DFT results

At the rev-vdW-DF2//r²SCAN+rVV10 level, the reaction O-SiPh(OMe)2* + H2O → O-Si(OH)(OMe)2* + C6H6 (co-reactant's ligand exchange; following O-H* + SiPh(OMe)3 → O-SiPh(OMe)2* + MeOH; the grafted Si is bonded to one O of the surface) on silanol-terminated SiO2(101) in the α-cristobalite structure, α_OH = 4.9 OH/nm² (single silanols only) (1.63 nm² supercell) (remark: not checked against measurements) shows an E_ads before reaction (negative = bound) of -0.67 eV, a reaction energy from separated reactants to separated products of -0.78 eV, a reaction energy for the lowest-energy site found, between separated reactants and separated products of -0.99 eV, a pre-desorption reaction energy, from separated reactants to adsorbed products of -1.09 eV and an E_des (product) of 0.31 eV. According to HSE06-D3(BJ)//r²SCAN+rVV10, the reaction GeH3Cl(g) → GeH3* + Cl* (dissociative adsorption) at the two atoms of one dimer (bare Si and bare Si) on otherwise H-covered Si(001)-2×1 (2.36 nm² cell) (remark: not checked against measurements) has an adsorption energy E_ads of the reactant (negative = exothermic) of -0.66 eV and a reaction energy relative to the separated reactants of -2.97 eV. At the r²SCAN+rVV10 level, the reaction O-H* + SnI4 → O-SnI3* + HI (first ligand exchange) on hydroxylated β-Ga2O3(010) with 5.8 terminal and 5.8 bridging OH/nm² (1.37 nm² supercell) (remark: not checked against measurements) shows an E_ads before reaction (negative = bound) of -1.49 eV, a reaction energy from separated reactants to separated products of -0.16 eV, a reaction energy for the lowest-energy site found, between separated reactants and separated products of -0.59 eV, a pre-desorption reaction energy, from separated reactants to adsorbed products of -0.69 eV and an E_des (product) of 0.52 eV. According to r²SCAN+rVV10, the reaction Si2H6(g) → SiH3* + SiH3* (dissociative adsorption) at the two atoms of one dimer (bare Ge and bare Ge) on H-precovered Si0.75Ge0.25(001)-(2×1), reaction site excepted, under −1.0% epitaxial strain to match Si (2.36 nm² supercell) (remark: not checked against measurements; one random arrangement of the alloy) has an E_ads before reaction (negative = bound) of -0.43 eV and a reaction energy relative to the separated reactants of -2.22 eV. According to HSE06-D3(BJ)//r²SCAN+rVV10 with a ωB97M-V cluster correction, the reaction N-H* + SiH2(NEt2)2 → N-SiH(NEt2)2* + H2 (first ligand exchange) on β-Si3N4(0001) (NH2: 6.0/nm², NH: 6.0/nm²) (cell area 1.50 nm²) (remark: not checked against measurements) has an adsorption energy E_ads of the reactant (negative = exothermic) of -0.74 eV, a reaction energy from separated reactants to separated products of -1.06 eV, a pre-desorption reaction energy E_rxn (vs. separated reactants) of -1.13 eV and an energy cost of releasing the product molecule from the surface into the gas phase of 0.07 eV. According to RPBE//r²SCAN+rVV10, the reaction SiHCl3(g) → SiHCl2* + Cl* (dissociative adsorption) at two bonded surface atoms (bare Ge and bare Ge) on otherwise H-terminated Ge(110) (1.36 nm² supercell) (remark: not checked against measurements) has an E_ads before reaction (negative = bound) of 0.24 eV and a reaction energy relative to the separated reactants of -0.38 eV. At the HSE06-D3(BJ)//r²SCAN+rVV10 level, the reaction H2O(g) → OH* + H* (dissociative adsorption; OH goes to the Si atom and H to the Ge atom) at the two atoms of one dimer (bare Si and bare Ge) on clean (001) surface of silicon with 2×1 periodicity (2.36 nm² supercell) (remark: not checked against measurements) shows an E_ads before reaction (negative = bound) of -0.88 eV and a reaction energy relative to the separated reactants of -2.11 eV. According to RPBE//r²SCAN+rVV10, the reaction O-H* + Hf(NEt2)4 → O-Hf(NEt2)3* + HNEt2 (first ligand exchange) on monoclinic HfO2(-111) ALD starting surface with 2.3 terminal hydroxyls and 2.3 bridging hydroxyls (OH) per nm² (1.31 nm² supercell) (remark: not checked against measurements) has an E_ads before reaction (negative = bound) of 1.28 eV, a reaction energy from separated reactants to separated products of -0.01 eV, a reaction energy for the lowest-energy site found, between separated reactants and separated products of 0.10 eV and a pre-desorption reaction energy, from separated reactants to adsorbed products of 0.90 eV.